Formula & Symmetry & Case & Functional & Remark & Result \\
\hline
Tl2TbBiS4 & P2/m & - & HSE06 hybrid DFT & 4f levels left out & calculated direct band gap 1.74 eV \\
Y4Ti3O12 & P-1 & - & r2SCAN meta-GGA & - & conduction-band effective mass at 3° to the b direction 4.4 m0 \\
CuRu₂(P₂O₇)₂ & P-1, #2 & - & r2SCAN meta-GGA & - & DOS at EF 0.18 per eV per atom \\
Ba₃Fe₂ZrO₉ & P-3m1, #164 & - & r2SCAN+U & - & K0 150 GPa \\
K₂SrCd₂S₄ & C2/m, #12 & - & r2SCAN+rVV10 & - & mean K Bader volume 22.5 Å^3; mean Sr Bader volume 18.3 Å^3; mean Cd Bader volume 19.5 Å^3; mean S Bader volume 34.8 Å^3 \\
K₃Ce₂PuSe₆ & C2/m, #12 & - & r2SCAN+rVV10 & - & valence-band separation Ev1 − Ev2 within the VBM spin channel 0.00 eV; energy distance to the opposite-spin VBM 1.61 eV \\
TiNbCo & Cmcm, #63 & - & r2SCAN meta-GGA & - & atomic volume 15.2 Å³ per atom \\
K2Y2USe6 & C2/m & - & r2SCAN+rVV10 shifted to the HSE06 gap & - & static index of refraction (electronic only) 2.16; high-frequency dielectric constant ε∞ 4.68; real refractive index (589 nm) 2.26; Δn (long-wavelength limit) 0.166; optical birefringence at 589 nm 0.211; photon energy at which the direct absorption coefficient reaches 1 μm⁻¹ 2.62 eV \\
Ti₄Mo₃Ir & Pmmm, #47 & - & r2SCAN meta-GGA & - & bandwidth of hyperbolic dispersion 0.00 eV; mean interband ε″ (800–2500 nm) 38 \\
MnTaMoO6 & P42nm & - & r2SCAN+U & - & Mn spin moment magnitude (with SOC) 4.08 μB; Mo spin moment magnitude (with SOC) 0.61 μB \\
Mn₃Ta₂S₈ & Pbam, #55 & - & r2SCAN meta-GGA & - & DOS at EF 0.21 per eV per atom \\
C6H6N2O2 & P21/c & - & r2SCAN + spin-orbit coupling & - & energy separation of the spin-split valence bands 0.00 meV; spin-splitting coefficient αVB 0.00 eV Å; conduction-band spin splitting 0.00 meV; linear spin-splitting coefficient of the conduction band 0.00 eV Å \\
CaY₂Pt₂ & P4/mbm, #127 & - & r2SCAN meta-GGA & - & number of electrons in occupied 4d states per Y atom 2.0; occupied Y 4d band center relative to the Fermi level -2.54 eV; number of electrons in occupied 5d states per Pt atom 9.1; occupied Pt 5d band center relative to the Fermi level -3.43 eV \\
SbClF₃ & Pm, #6 & - & r2SCAN+rVV10 shifted to the HSE06 gap & - & 589 nm refractive index along an indicatrix axis inclined at 19° to a 1.65; refractive index nb at 589 nm 1.66; n at 589 nm along the indicatrix axis 27° from the crystallographic c axis 1.84 \\
skutterudite LaOs₄P₁₂ & - & - & r2SCAN meta-GGA & - & number of electrons in occupied 3p states per P atom 3.4; occupied P 3p band center relative to the Fermi level -3.86 eV \\
K₃RuO₄F & I4/mcm, #140 & 99Ru Mössbauer spectroscopy & r2SCAN meta-GGA & - & Ru Mössbauer isomer shift with respect to ruthenium metal 0.47 mm/s; quadrupole coupling eQV_zz at the Ru site -0.28 mm/s; electric field gradient Vzz at Ru -3.63 ×10²¹ V/m²; EFG asymmetry (Ru) 0.00 \\
CrTa4S8 & P63/mmc & - & r2SCAN meta-GGA & - & stiffness matrix element C11 229 GPa; stiffness matrix element C12 60.1 GPa; stiffness matrix element C13 28.7 GPa; stiffness matrix element C33 125 GPa; stiffness matrix element C44 57.4 GPa \\
Ca₃Co₂O₇ & Cc, #9 & - & r2SCAN+U & - & K0 135 GPa \\
BaAuIn₂Ga & I4mm, #107 & - & r2SCAN meta-GGA & - & Ba 5d contribution to N(EF) in states per eV per Ba atom 0.43; Au 5d contribution to N(EF) in states per eV per Au atom 0.078; In 5s contribution to N(EF) in states per eV per In atom 0.076; In 5p contribution to N(EF) in states per eV per In atom 0.35; Ga 4s contribution to N(EF) in states per eV per Ga atom 0.029; Ga 4p contribution to N(EF) in states per eV per Ga atom 0.32 \\
KLaHgBr₆ & P-31c, #163 & - & r2SCAN+rVV10 & - & formation energy -1.57 eV atom⁻¹ \\
KMnO₂ & P2₁/m, #11 & - & r2SCAN+U & - & electron effective mass along the b axis 0.79 m0; conduction-band effective mass 16° off the bc-plane normal 5.7 m0; electron effective mass at 16° from the c axis 22 m0 \\
Tl₂InAlSe₄ & C2, #5 & - & r2SCAN+rVV10 & - & energy above the hull (EAH) 61 meV atom⁻¹; cohesive energy per atom 3.45 eV atom⁻¹; density 6.14 g cm⁻³; DFT+SOC formation energy -0.673 eV atom⁻¹ \\
LiNi₄Cd & F-43m, #216 & - & r2SCAN meta-GGA & - & mean Li Bader volume 3.3 Å^3; mean Ni Bader volume 13.8 Å^3; mean Cd Bader volume 17.3 Å^3 \\
MgInF3 & C2/m & - & HSE06 hybrid DFT & - & calculated direct band gap 3.23 eV; calculated Eg (with SOC) 2.87 eV \\